Computed values

According to hybrid DFT (HSE06), Cl_O in low-density a-InGaZnO4 (4.75 g/cm³) (at an O site originally bonded to Ga at 1.80 Å, Zn at 1.91 Å, Zn at 2.10 Å) (remark: a learned potential made the glass; not checked against measurements; one site in one model) has a Fermi level, counted upwards from the conduction band minimum, at which the ion takes two electrons and parts into a neutral O vacancy and a distant ion (charge +1) of 0.14 eV.